CuAuGaAlTe<sub>4</sub> (I-4, #82) (temperature: 300) was studied in derived from AMSET without the carriers' screening of phonons (r2SCAN's bands fitted to HSE06's, with spin-orbit coupling), and from the phonons' Boltzmann equation (r2SCAN), where its peak figure of merit with holes at 900 K for the lattice scaled from 300 K equals 2.27.
Ag<sub>2</sub>CdGeS<sub>4</sub> (Pna2<sub>1</sub>, #33) was studied in derived from AMSET without the carriers' screening of phonons (r2SCAN's bands fitted to HSE06's, with spin-orbit coupling), and from the phonons' Boltzmann equation (r2SCAN), where its peak figure of merit with holes at 900 K for the lattice scaled from 300 K equals 1.07.